tetragonal Na₃Mg₂HgAs₃ (P4/nmm, no. 129) was studied in r2SCAN, where its formation energy per atom equals -0.61 eV/atom.
Within HSE06, cubic AgCl (Pm3̄m, no. 221) is found to have a formation energy per atom of -0.45 eV/atom. In experiments on AgCl (cubic, Fm-3m), the formation enthalpy is -127 kJ/mol, or -0.6581 eV/atom (298 K).
triclinic RaOs₂O₆ (P1̄, no. 2) was studied in HSE06, where its formation energy per atom equals -1.44 eV/atom.
BaTa2N4 (Cmcm) was studied in r2SCAN, where its formation energy per atom equals -1.17 eV/atom.
orthorhombic RbCuHfSe₃ (Cmcm, no. 63) was studied in PBE, where its formation energy per atom equals -1.11 eV/atom.
rhombohedral La₂Cu₁₁Zn₆ (R3̄m, no. 166) was studied in r2SCAN, where its formation energy per atom equals -0.17 eV/atom.
tetragonal BaLaFe₂O₆ (P4/mmm, no. 123) was studied in r2SCAN+U, where its formation energy per atom equals -2.51 eV/atom.
monoclinic Mn₄NCl₅ (C2, no. 5) was studied in r2SCAN+U, where its formation energy per atom equals -1.25 eV/atom.
Within HSE06, LiSrP (P63/mmc) is found to have a formation energy per atom of -1.09 eV/atom.
Within r2SCAN+rVV10, tetragonal KCu₂Te₂ (I4/mmm, no. 139) is found to have a formation energy per atom of -0.49 eV/atom.
trigonal Li₂PbF₆ (P3̄1m, no. 162) was studied in PBE, where its formation energy per atom equals -2.41 eV/atom.
TiTe (P4/nmm) was studied in r2SCAN, where its formation energy per atom equals -0.77 eV/atom.
KYTa2O7 (I-4m2) was studied in HSE06, where its formation energy per atom equals -3.04 eV/atom.
orthorhombic Pb₂MgF₆ (Aea2, no. 41) was studied in HSE06, where its formation energy per atom equals -2.81 eV/atom.
Within PBE0, Fe2O(PO4) (C2/c) is found to have a formation energy per atom of -2.06 eV/atom.
Within r2SCAN+U, monoclinic Ca₂CoO₄ (P2₁/c, no. 14) is found to have a formation energy per atom of -2.29 eV/atom.